Simulation summary

We ran DFT (PBEsol) on the band of the antisymmetric deformation of CH3 bonded to O (6 modes per cell) at the reacting site before the step O-Hf(OMe)3* + H2S → O-Hf(OMe)2(SH)* + MeOH (earlier: Hf(OMe)4 monomer binds at O-H and loses OMe as MeOH) on hydroxylated (101) face of α-cristobalite SiO2 with 4.9 OH nm⁻² present as single silanols (1.6 nm² supercell) (remark: not checked against measurements) and found that its IR band intensity per simulation cell (electric field along the surface normal) is 6.4 km/mol. We ran DFT (PBEsol) on the band of the bend of SiH bonded to three Si (8 modes per cell) beside the reacting site before the step SnCl4(g) → SnCl3* + Cl* (at two bonded surface atoms (bare Si and bare Si)) on otherwise H-passivated (110) surface of Si (1.3 nm² supercell) (remark: not checked against measurements; rough, from few k-points) and found that its sum of the two in-plane components of the infrared intensity per cell is 2200 km/mol. When the band of the symmetric C-H stretch of CH2 bonded to C and N (2 modes per cell) at the reacting site before the step O-H* + O-SiH2(NEt2)* → (O)2SiH2* + HNEt2 (earlier: SiH2(NEt2)2 binds at O-H and loses NEt2 as HNEt2) on amorphous InGaZnO4 with 6.9 OH/nm² (1.2 nm² supercell) is calculated with DFT (PBEsol) (remark: not checked against measurements; one small patch, and a learned potential made the glass), the IR band intensity per simulation cell (electric field along the surface normal) is 41 km/mol. When the band of the scissor of NH2 bonded to Hf and Si (mixed with the scissor of NH2 bonded to Hf; scissor of NH2 bonded to Si; 2 modes per cell) at the reacting site before the step N-H* + N-Hf(NH2)3* → (N)2Hf(NH2)2* + NH3 (earlier: HfCl4 binds at N-H and loses Cl as HCl, then NH3 replaces the grafted group's Cl with NH2, releasing HCl (three times)) on β-Si3N4(0001) with 6.0 NH2 and 6.0 NH per nm² (1.5 nm² cell) is calculated with DFT (PBEsol) (remark: not checked against measurements; rough, from few k-points), the sum of the two in-plane components of the infrared intensity per cell is 17 km/mol.